DFT results

Q: What does r²SCAN give for As at the Σ7 (321)[-111] STGB of bcc Mo (Mo substitutional site, 0.8 Å off the boundary plane, 1 solute/0.93 nm²) (remark: this method missed its lab check)?
A: The segregation energy from substitutional solution in bulk molybdenum (negative when the solute is bound) is -0.65 eV.

Q: What does r²SCAN give for Pd at the Mo/β-Si3N4 coincidence phase boundary, (110) plane of Mo against (0001) plane of β-Si3N4 (interfacial solute density of one atom per 1.05 nm², 15:2 surface cells in coincidence at 19.5°, Si3N4 side strained by 3.6% and 1.5%) (remark: not checked against measurements; an idealized interface, with no sites tried inside the Si3N4)?
A: The impurity segregation energy from substitutional solution in bulk molybdenum, energetically most favourable site (negative if bound) is -1.78 eV.